First-principles data

AlB2-type zirconium diboride, under +4.5% shear between [0001] and [1$\bar{1}$00]
functional: optPBE-vdW
remark: without LO-TO splitting
maximum zone-center phonon frequency (no LO-TO splitting): 753 cm⁻¹

MgZrCuZn (F$\bar{4}$3m)
functional: r2SCAN meta-GGA
remark: without LO-TO splitting
maximum zone-center phonon frequency (no LO-TO splitting): 269 cm⁻¹